With DFT (PBEsol), we obtain for Zn5CdS3Se3 (No. 156) an elastic constant C13 of 41.91 GPa, an elastic constant C33 of 129.5 GPa, an elastic constant C44 of 22.75 GPa and a Voigt-Reuss-Hill Poisson ratio ν_VRH of 0.320. With DFT (PBEsol), we obtain for Ga2AlPAs2 (P3m1) an elastic constant C13 of 36.93 GPa, an elastic constant C33 of 151.3 GPa and an elastic constant C44 of 38.99 GPa. With DFT (PBEsol), we obtain for CdMg4S5 (No. 119) an elastic constant C13 of 52.56 GPa, an elastic constant C33 of 69.69 GPa, an elastic constant C44 of 27.32 GPa, a Voigt-Reuss-Hill Poisson ratio ν_VRH of 0.362, a longitudinal sound velocity v_l (polycrystalline) of 5.567 km/s and a transverse wave speed c_T in a polycrystalline solid of 2.590 km/s. With PBE+D3(BJ), we obtain for WAu2S4 (No. 111) an elastic constant C13 of 8.53 GPa, an elastic constant C33 of 31.01 GPa, an elastic constant C44 of 8.79 GPa and a Voigt-Reuss-Hill Poisson ratio ν_VRH of 0.259. With DFT (PBE), we obtain for Al3InO6 (No. 146) an elastic constant C13 of 103.0 GPa, an elastic constant C33 of 345.1 GPa and an elastic constant C44 of 96.99 GPa. Calculations on MoTiN2 (No. 164) with DFT (PBEsol) yield an elastic constant C13 of 183.6 GPa, an elastic constant C33 of 798.0 GPa, an elastic constant C44 of 271.9 GPa, a Voigt-Reuss-Hill Poisson ratio ν_VRH of 0.223, a longitudinal sound velocity v_l (polycrystalline) of 9.282 km/s and a transverse wave speed c_T in a polycrystalline solid of 5.543 km/s. With PBE+D3(BJ), we obtain for Sb2SSeTe (No. 160) an elastic constant C13 of 26.15 GPa, an elastic constant C33 of 48.87 GPa, an elastic constant C44 of 31.39 GPa and a Voigt-Reuss-Hill Poisson ratio ν_VRH of 0.240. Calculations on HfSiC2 (P3m1) with DFT (PBEsol) yield an elastic constant C13 of 109.5 GPa, an elastic constant C33 of 346.6 GPa and an elastic constant C44 of 2.85 GPa. Calculations on Ta2AsP (No. 187) with DFT (PBEsol) yield an elastic constant C13 of 159.8 GPa, an elastic constant C33 of 414.4 GPa, an elastic constant C44 of 205.0 GPa, a Voigt-Reuss-Hill Poisson ratio ν_VRH of 0.241, a longitudinal sound velocity v_l (polycrystalline) of 5.550 km/s and a transverse wave speed c_T in a polycrystalline solid of 3.240 km/s. Calculations on AlInZnS4 (No. 160) with DFT (PBE) yield an elastic constant C13 of 50.42 GPa, an elastic constant C33 of 126.1 GPa, an elastic constant C44 of 30.93 GPa, a Voigt-Reuss-Hill Poisson ratio ν_VRH of 0.338, a longitudinal sound velocity v_l (polycrystalline) of 5.410 km/s and a transverse wave speed c_T in a polycrystalline solid of 2.680 km/s. With PBE+D3(BJ), we obtain for GaInSe2 (No. 164) an elastic constant C13 of 10.96 GPa, an elastic constant C33 of 36.23 GPa, an elastic constant C44 of 8.96 GPa and a Voigt-Reuss-Hill Poisson ratio ν_VRH of 0.261. With DFT (PBEsol), we obtain for Cd3MgSSe3 (No. 160) an elastic constant C13 of 37.74 GPa, an elastic constant C33 of 83.65 GPa, an elastic constant C44 of 13.41 GPa, a Voigt-Reuss-Hill Poisson ratio ν_VRH of 0.366, a longitudinal sound velocity v_l (polycrystalline) of 3.895 km/s and a transverse wave speed c_T in a polycrystalline solid of 1.791 km/s. Calculations on CdPbTe2 (No. 160) with PBE+D3(BJ) yield an elastic constant C13 of 8.87 GPa, an elastic constant C33 of 25.58 GPa, an elastic constant C44 of 2.09 GPa and a Voigt-Reuss-Hill Poisson ratio ν_VRH of 0.353. Calculations on CuAuSb2 (No. 164) with DFT (PBE) yield an elastic constant C13 of 57.75 GPa, an elastic constant C33 of 127.5 GPa, an elastic constant C44 of 23.49 GPa, a Voigt-Reuss-Hill Poisson ratio ν_VRH of 0.384, a longitudinal sound velocity v_l (polycrystalline) of 3.384 km/s and a transverse wave speed c_T in a polycrystalline solid of 1.467 km/s. Calculations on NiCo2Nb (No. 123) with DFT (PBEsol) yield an elastic constant C13 of 193.5 GPa, an elastic constant C33 of 364.9 GPa, an elastic constant C44 of 163.7 GPa and a Voigt-Reuss-Hill Poisson ratio ν_VRH of 0.277. Calculations on TaNbC (P3m1) with DFT (PBE) yield an elastic constant C13 of 130.2 GPa, an elastic constant C33 of 459.5 GPa and an elastic constant C44 of 105.6 GPa. With DFT (PBEsol), we obtain for FeNiSe2 (P-3m1) an elastic constant C13 of 102.3 GPa, an elastic constant C33 of 236.8 GPa, an elastic constant C44 of 33.72 GPa, a Voigt-Reuss-Hill Poisson ratio ν_VRH of 0.366, a longitudinal sound velocity v_l (polycrystalline) of 5.102 km/s and a transverse wave speed c_T in a polycrystalline solid of 2.347 km/s. Calculations on AlIn4P4Sb (No. 82) with DFT (PBEsol) yield an elastic constant C13 of 51.06 GPa, an elastic constant C33 of 93.76 GPa and an elastic constant C44 of 42.06 GPa. Calculations on Hf2N2ClBr (No. 160) with DFT-LDA yield an elastic constant C13 of 19.80 GPa, an elastic constant C33 of 52.15 GPa, an elastic constant C44 of 11.27 GPa and a Voigt-Reuss-Hill Poisson ratio ν_VRH of 0.306. With DFT (PBE), we obtain for MoHfCN (No. 156) an elastic constant C13 of 108.6 GPa, an elastic constant C33 of 729.1 GPa, an elastic constant C44 of 135.6 GPa, a Voigt-Reuss-Hill Poisson ratio ν_VRH of 0.250, a longitudinal sound velocity v_l (polycrystalline) of 6.722 km/s and a transverse wave speed c_T in a polycrystalline solid of 3.879 km/s. Calculations on Zn4CdS5 (No. 160) with DFT (PBEsol) yield an elastic constant C13 of 46.73 GPa, an elastic constant C33 of 137.4 GPa and an elastic constant C44 of 25.12 GPa. With DFT (PBE), we obtain for ScSi2TaO8 (No. 119) an elastic constant C13 of 144.4 GPa, an elastic constant C33 of 464.7 GPa and an elastic constant C44 of 104.4 GPa. Calculations on AlRuTi2 (No. 123) with DFT (PBEsol) yield an elastic constant C13 of 141.9 GPa, an elastic constant C33 of 180.4 GPa, an elastic constant C44 of 76.77 GPa, a Voigt-Reuss-Hill Poisson ratio ν_VRH of 0.349, a longitudinal sound velocity v_l (polycrystalline) of 6.104 km/s and a transverse wave speed c_T in a polycrystalline solid of 2.941 km/s. Calculations on GaInSSe (No. 160) with PBE+D3(BJ) yield an elastic constant C13 of 11.65 GPa, an elastic constant C33 of 36.93 GPa, an elastic constant C44 of 11.58 GPa and a Voigt-Reuss-Hill Poisson ratio ν_VRH of 0.243. With revPBE, we obtain for Zn4MgO5 (No. 160) an elastic constant C13 of 72.91 GPa, an elastic constant C33 of 209.3 GPa, an elastic constant C44 of 32.52 GPa and a Voigt-Reuss-Hill Poisson ratio ν_VRH of 0.355. With DFT (PBE), we obtain for Al2Ga3P4As (No. 160) an elastic constant C13 of 35.49 GPa, an elastic constant C33 of 156.4 GPa and an elastic constant C44 of 41.75 GPa. With DFT (PBEsol), we obtain for TiSiC2 (No. 156) an elastic constant C13 of 109.1 GPa, an elastic constant C33 of 364.6 GPa and an elastic constant C44 of 39.53 GPa. Calculations on Ga4AlAs5 (Cm) with DFT (PBEsol) (remark: doubtful: it relaxed to a cell whose proportions differ from the given one's by over 8%) yield an elastic constant C13 of 35.97 GPa, an elastic constant C33 of 141.5 GPa, an elastic constant C44 of 36.56 GPa, a Voigt-Reuss-Hill Poisson ratio ν_VRH of 0.257, an empirical Vickers hardness estimate of 6.240 GPa and a longitudinal sound velocity v_l (polycrystalline) of 5.073 km/s. With DFT (PBEsol), we obtain for Cd2Zn3S3Se2 (R3m) an elastic constant C13 of 43.90 GPa, an elastic constant C33 of 118.5 GPa, an elastic constant C44 of 19.36 GPa, a Voigt-Reuss-Hill Poisson ratio ν_VRH of 0.342, a longitudinal sound velocity v_l (polycrystalline) of 4.403 km/s and a transverse wave speed c_T in a polycrystalline solid of 2.156 km/s. With DFT (PBEsol), we obtain for LiGaSe2 (I-42d) an elastic constant C13 of 34.97 GPa, an elastic constant C33 of 52.70 GPa, an elastic constant C44 of 25.45 GPa, a Voigt-Reuss-Hill Poisson ratio ν_VRH of 0.317, a longitudinal sound velocity v_l (polycrystalline) of 3.829 km/s and a transverse wave speed c_T in a polycrystalline solid of 1.982 km/s. With DFT (PBEsol), we obtain for Zn5HgS3Se3 (No. 156) an elastic constant C13 of 43.87 GPa, an elastic constant C33 of 124.8 GPa and an elastic constant C44 of 23.73 GPa. Calculations on PdRuGdSi2 (No. 119) with DFT (PBE) yield an elastic constant C13 of 90.55 GPa, an elastic constant C33 of 238.9 GPa, an elastic constant C44 of 86.33 GPa and a largest single-site spin moment (m_max) of 6.981 μB.